Computed values

With r²SCAN, we obtain for monoclinic Rb2AgO(NO3) [P2_1, #4] a D_calc of 3.95 g cm⁻³, an E_compound − E_competing phases of 63 meV/atom and a cohesive energy Ec of 3.46 eV per atom.